DFT results

With GGA-PBE, we obtain for the (11-20) facet of trigonal ordered Ga<sub>0.5</sub>In<sub>0.5</sub>As<sub>0.5</sub>Sb<sub>0.5</sub> (space group No. 156) (8.6 Å film) an ionization energy of 4.78 eV.